r²SCAN+rVV10 gives Cs3Sn2I2Br5 (space group I4/mmm) a band centre from the valence band top (filled shells, I 5p) of -2.46 eV, an electrons per atom (filled shells, Br 4p) of 5.5 and a band centre from the valence band top (filled shells, Br 4p) of -3.53 eV. DFT (r2SCAN) gives Ba<sub>2</sub>Cu<sub>15</sub>Zn<sub>2</sub> (space group R-3m) a reflectance (450 nm) of 57 %, a reflectance (550 nm) of 62 %, a reflectance (633 nm) of 73 % and a reflectance (650 nm) of 75 %. r²SCAN+rVV10 gives Zn(NH<sub>3</sub>)CO<sub>3</sub> (space group Pna2<sub>1</sub>) a bulk over shear modulus of 2.47, a longitudinal sound speed of 3.88 km/s, a transverse sound speed of 1.99 km/s, a mean sound speed of 2.23 km/s, a Debye temperature of 306 K and a minimum lattice thermal conductivity of 0.93 W/(m K). DFT (r2SCAN) predicts that Ti5MoFe4 (space group P4/mmm) has a plasma frequency of 4.12 eV, a rms Fermi velocity of 4.45 ×10⁵ m/s, a resistivity times mean free path of 13.8 ×10⁻¹⁶ Ω m², a lowest plasma frequency of 2.67 eV, a highest plasma frequency of 4.68 eV and a resistivity times mean free path along best axis of 10.6 ×10⁻¹⁶ Ω m². DFT (r2SCAN) predicts that the 121Sb Mössbauer spectrum of Rb2K2Sb2O5 (space group Cm) has a mean isomer shift against InSb of 0.54 mm/s. hybrid DFT (HSE06) predicts that K2SrTiO4 (space group Pmn21) has a theoretical band gap of 4.89 eV. DFT (r2SCAN) predicts that Tl<sub>2</sub>AgAl<sub>3</sub>F<sub>12</sub> (space group R-3m) has a nearest neighbours (Al–F) of 1.77 Å, a nearest neighbours (Ag–F) of 2.48 Å and a nearest neighbours (Tl–F) of 2.63 Å. DFT (r2SCAN) predicts that KLiBiF6 (space group P-31c) has a quadrupole coupling size (Li) of 0.040 MHz, a highest NQR line (Li) of 0.020 MHz, a field gradient Vzz (Bi) of 8.40 ×10²¹ V/m², a field gradient's asymmetry (Bi) of 0.00, a quadrupole coupling size (Bi) of 85.7 MHz and a highest NQR line (Bi) of 14.3 MHz.